Computed values

DFT-PBEsol gives InGaAlVAs4 (Pm) a volume per atom of 23.9 Å³/atom.

DFT-HSE06 gives NaGeSb (P6_3mc) (under biaxial strain of +2% in the (0001) plane) a theoretical smallest direct gap of 0.515 eV, an E(ε) − E(0) of 5.737 meV/atom and an avg. in-plane stress (+ = tension) of 1.576 GPa.

DFT-HSE06 predicts that SnPb5Te6 (C2/m) (under biaxial strain of +2.25% in the (100) plane) has a distance from Te to its farthest first-shell neighbor of 3.308 Å.

DFT-r2SCAN gives CsCl-type MnNi (remark: without LO-TO splitting) a highest Γ-point phonon frequency of 263 cm-1.

DFT-r2SCAN gives LuLaMgSiO6 (R3) a volume per atom of 10.7 Å³/atom.

TPSSh gives CdMgSSe (P3m1) a theoretical smallest direct gap of 2.233 eV.

DFT-HSE06 predicts that Zn2Zr6P (P-62m) has a theoretical band gap of 0.00 eV.

LAK gives Sr2LiSi (Amm2) (remark: doubtful: it includes the strain energy of another functional's geometry) a ΔH_f of -0.17 eV/atom.